Computed values

crystal & space group & system & method & result \\
\hline
Ga₂Mn₅Si & #139 & (114) slab, slab: large & r²SCAN & r2SCAN-calculated hydrogen adsorption energy ΔE_H -0.77 eV; r2SCAN-calculated nitrogen adsorption energy ΔE_N -0.69 eV; r²SCAN adsorption energy difference ΔE_H* − ΔE_N* -0.08 eV \\
D019 GaMn₃ & #194 & (101̄0) slab & r²SCAN & r2SCAN-calculated hydrogen adsorption energy ΔE_H -0.46 eV; r2SCAN-calculated sulfur adsorption energy ΔE_S -2.22 eV; r²SCAN adsorption energy difference ΔE_H* − ΔE_S* 1.75 eV \\
AlHf₂Si₂ & #127 & (001) slab, slab: large & r²SCAN & r2SCAN-calculated hydrogen adsorption energy ΔE_H -0.98 eV \\
Zr₄N₃ & #12 & (311̄) slab & r²SCAN & r2SCAN-calculated hydrogen adsorption energy ΔE_H -0.73 eV; OH adsorption energy (r2SCAN) -1.894 eV; ΔE(H*) − ΔE(OH*) computed with r2SCAN 1.17 eV \\
cuprokalininite (Cr₂CuS₄) & - & (100) slab & r²SCAN & r2SCAN-calculated hydrogen adsorption energy ΔE_H -0.54 eV; r2SCAN-calculated chlorine adsorption energy ΔE_Cl 0.09 eV; r²SCAN adsorption energy difference ΔE_H* − ΔE_Cl* -0.63 eV \\
Ta₂Hf₂C₃ & #166 & (0001) slab, slab: large & r²SCAN & r2SCAN-calculated hydrogen adsorption energy ΔE_H -1.264 eV \\
CoFe₂ & #63 & (010) slab & r²SCAN & r2SCAN-calculated hydrogen adsorption energy ΔE_H -0.69 eV; r2SCAN-calculated sulfur adsorption energy ΔE_S -2.41 eV; r²SCAN adsorption energy difference ΔE_H* − ΔE_S* 1.71 eV \\
Pd₂Si & #189 & (112̄1) slab & r²SCAN & r2SCAN-calculated hydrogen adsorption energy ΔE_H -0.49 eV; r2SCAN-calculated oxygen adsorption energy ΔE_O -0.02 eV; r²SCAN adsorption energy difference ΔE_H* − ΔE_O* -0.47 eV \\
CuHg2Te3 & Imm2 & (100) surface, slab: large & r²SCAN & r2SCAN-calculated hydrogen adsorption energy ΔE_H -0.07 eV; r2SCAN-calculated sulfur adsorption energy ΔE_S 0.05 eV; r²SCAN adsorption energy difference ΔE_H* − ΔE_S* -0.12 eV \\
ScNi4Au & F-43m & (111) surface & r²SCAN & r2SCAN-calculated hydrogen adsorption energy ΔE_H -0.792 eV; CO adsorption energy (r2SCAN) -2.22 eV; ΔE(H*) − ΔE(CO*) computed with r2SCAN 1.42 eV \\
Cu₂LuSi₂ & #139 & (001) slab, slab: large & r²SCAN & r2SCAN-calculated hydrogen adsorption energy ΔE_H -0.419 eV \\
Fe₈TiZr₃ & #160 & (0001) slab & r²SCAN & r2SCAN-calculated hydrogen adsorption energy ΔE_H -0.82 eV; r2SCAN-calculated sulfur adsorption energy ΔE_S -3.56 eV; r²SCAN adsorption energy difference ΔE_H* − ΔE_S* 2.74 eV \\
ZrGe2 & Cmcm & (021) surface & r²SCAN & r2SCAN-calculated hydrogen adsorption energy ΔE_H -0.19 eV \\
CoU₂Ge₂ & #12 & (201̄) slab & r²SCAN & r2SCAN-calculated hydrogen adsorption energy ΔE_H -0.609 eV; CO adsorption energy (r2SCAN) -1.31 eV; ΔE(H*) − ΔE(CO*) computed with r2SCAN 0.70 eV \\
post-perovskite IrCaO₃ & - & (130) slab, slab: large & r²SCAN & r2SCAN-calculated hydrogen adsorption energy ΔE_H -0.87 eV; CH₃ adsorption energy (r2SCAN) -0.08 eV; ΔE(H*) − ΔE(CH₃*) computed with r2SCAN -0.79 eV \\
CuWTi & #129 & (001) slab & r²SCAN & r2SCAN-calculated hydrogen adsorption energy ΔE_H -0.79 eV; OH adsorption energy (r2SCAN) -2.222 eV; ΔE(H*) − ΔE(OH*) computed with r2SCAN 1.44 eV \\
Bi₃La₈Sb₃ & #5 & (111) slab & r²SCAN & r2SCAN-calculated hydrogen adsorption energy ΔE_H -0.93 eV; r2SCAN-calculated sulfur adsorption energy ΔE_S -4.03 eV; r²SCAN adsorption energy difference ΔE_H* − ΔE_S* 3.10 eV \\
Ti₁₀O₁₃ & #12 & (010) slab & r²SCAN & r2SCAN-calculated hydrogen adsorption energy ΔE_H -0.23 eV \\
SnPd₅Se₂ & #139 & (001) slab & r²SCAN & r2SCAN-calculated hydrogen adsorption energy ΔE_H 0.68 eV; OOH adsorption energy (r2SCAN) 4.878 eV; ΔE(H*) − ΔE(OOH*) computed with r2SCAN -4.20 eV \\
Y5N & R-3m & (0001) surface & r²SCAN & r2SCAN-calculated hydrogen adsorption energy ΔE_H -1.43 eV; r2SCAN-calculated nitrogen adsorption energy ΔE_N -2.83 eV; r²SCAN adsorption energy difference ΔE_H* − ΔE_N* 1.408 eV \\
Cu₄O₉As₂ & #2 & (010) slab & r²SCAN & r2SCAN-calculated hydrogen adsorption energy ΔE_H -0.37 eV \\
AlZn₃Rh₄ & #123 & - & r²SCAN & r2SCAN-calculated hydrogen adsorption energy ΔE_H -0.78 eV; r2SCAN-calculated sulfur adsorption energy ΔE_S -1.783 eV; r²SCAN adsorption energy difference ΔE_H* − ΔE_S* 1.00 eV \\
Mn₃NiCu₂O₈ & #166 & (0001) slab & r²SCAN & r2SCAN-calculated hydrogen adsorption energy ΔE_H -0.33 eV; CH₃ adsorption energy (r2SCAN) 0.32 eV; ΔE(H*) − ΔE(CH₃*) computed with r2SCAN -0.64 eV \\
R-phase NiTi & #147 & (101̄0) slab & r²SCAN & r2SCAN-calculated hydrogen adsorption energy ΔE_H -0.78 eV; r2SCAN-calculated sulfur adsorption energy ΔE_S -3.062 eV; r²SCAN adsorption energy difference ΔE_H* − ΔE_S* 2.29 eV \\